DFT results

low-density amorphous InGaZnO4 (5.53 g/cm³), O atom (bonded to 2 In and 3 Zn; 3.34 Å from the defect) at interstitial H (charge +1; as a hydroxyl; nearest metals Ga at 2.4 Å, Ga at 2.6 Å, Zn at 2.6 Å, Zn at 2.9 Å and Ga at 3.0 Å) by r²SCAN (remark: not checked against measurements; a learned potential made the glass; without the cell's charged background, about 0.2 eV higher per unit of positive charge; with the core hole its sign may differ) → initial-state oxygen 1s core-electron binding energy minus its mean value in the film without defects 0.21 eV, defect-induced initial-state shift in the O 1s binding energy of the same atom -0.01 eV
a-SiOCN containing 11 at.% H (Si40O40N18C10H14 cell), reaction Si-O + H2 → Si-H + H-O of one molecule with one Si-O bond, at one 1.63 Å bond picked as typical, with the attacked Si bonded to 2 O, 1 N and 1 C, and the leaving O to 2 Si at an angle of 126° to the bond by r2SCAN+rVV10 (remark: not checked against measurements; the glass is a bond-switching model) → pre-reactive complex energy relative to the separated reactants (free molecule and empty glass) -0.13 eV
non-crystalline SiO2 with 4.1 surface OH groups per square nanometer, reaction O-H* + SiMe2Cl2 → O-SiMe2Cl* + HCl (SiMe2Cl2 = dichlorodimethylsilane), 1.45 nm² cell, gas at 10 Pa by transition-state theory on HSE06-D3(BJ)//r2SCAN+rVV10 (remark: r2SCAN+rVV10 missed its lab check on sticking probabilities; one patch of a glass that a learned potential made; the adsorbed and transition states count from slightly different forms of the surface; the reference surface relaxed to a lower form; the slab has a lower form) → activation energy of the reaction from the adsorbed state, from the local Arrhenius slope at 250 °C 1.14 eV, common logarithm of the forward reaction rate coefficient (per second, from the adsorbed state) at 250 °C 0.3
diamond cubic Si (Fd-3m), interstitial Ta, net spin 2 μB at charge +1 and 1 μB at charge 0 by HISS (remark: the spin is unsure; such barriers missed their lab check, and real ones can be far lower) → Marcus barrier for electron capture in charge state +1 0.55 eV, Marcus activation energy for hole capture by the defect in charge state 0 1.73 eV
polar orthorhombic (Pca21) Hf0.5Zr0.5O2 with La on 6.25% of the cation sites and compensating vacancies on 1.56% of the O sites, (001) film at -3% biaxial strain, one quasi-random Hf15Zr15La2O63 cell by r2SCAN+rVV10 → O effective coordination number 3.3, average first-shell bond length of O 2.117 Å
the reaction SiCl3CH3* → CH3* + SiCl3* on Si-terminated tetragonal WSi2(112) by harmonic transition-state theory on RPBE//rev-vdW-DF2 (remark: only an estimate, as no saddle converged; the reactant is unbound in this method, so this means little) → log10(k1/s⁻¹), forward step, T = 200 °C -9.5, log10(k1/s⁻¹), forward step, T = 300 °C -5.6, log10(k1/s⁻¹), forward step, T = 400 °C -2.9
GaN(10-10) with all top-layer Ga and N atoms singly terminated by OH and H, respectively, etch step *Ga + *OH + HF(g) + H2O(g) → *Ga-F + H2O(g) + H2O(g) (HF turning OH into H2O, with H2O as the proton's relay), 0.99 nm² cell by transition-state theory on rev-vdW-DF2//r2SCAN+rVV10 (remark: not checked against measurements; the products lie above the transition state) → log10 of the rate constant in s⁻¹ for reaction from the adsorbed state at 25 °C 9.2, log10 of the rate constant in s⁻¹ for reaction from the adsorbed state at 250 °C 10.5, log10 of the rate constant in s⁻¹ for reaction from the adsorbed state at 600 °C 11.1
nitrided GeO2 on Ge(001), Ge atom (bonded to 1 H at 1.51 Å and 3 O at 1.74 to 1.76 Å; 5.1 Å into the amorphous GeO2 from the interface) in a stack by PBEsol ΔSCF on HSE06 geometries (remark: atoms' shifts narrowly missed their lab check; one small model of the interface; includes this model's interface dipole) → Ge 2p BE shift (reference: mean Ge⁰ peak position inside the Ge layer) 1.73 eV, initial-state Ge 2p CLS (vs. Ge interior average) -0.14 eV, final-state screening component of the Ge 2p XPS shift from the mean line in the bulk-like region of the Ge 1.87 eV
the gas-phase dissociative ionization e⁻ + SbCl3(PH3) → SbCl2(PH3)⁺ + Cl + 2 e⁻ by CCSD(T)//ωB97X-D3(BJ) (remark: not checked against measurements) → thermochemical onset at 0 K 10.16 eV
bare Mo(110) surface, HfCl4 adsorbed on a full inhibitor layer of acetylacetone (enol) (bound by Hacac → C5H7O2* + ½ H2; 3.3 per nm²), 1.54 nm² cell by transition-state theory on rev-vdW-DF2//r2SCAN+rVV10 (remark: not checked against measurements; with estimated vibrations) → log10(k_des/s⁻¹) for molecular desorption at 150 °C 12.9
monoclinic (P21/c) Hf0.5Zr0.5O2 with Yb on 6.25% of the cation sites and compensating vacancies on 1.56% of the O sites, stress-free, one quasi-random Hf15Zr15Yb2O63 cell by HSE06 (remark: not checked against measurements; 4f levels left out) → computed band gap (counting any defect levels) 5.0 eV
cyclo[C(CH(CH3)2)CHCH2C(CH3)CHCH] adsorbate on the (10-11) surface of ruthenium by r2SCAN+rVV10//rev-vdW-DF2 (remark: the same calculation in rev-vdW-DF2 missed its lab check) → formation energy relative to CH4(g) and H2(g) 6.47 eV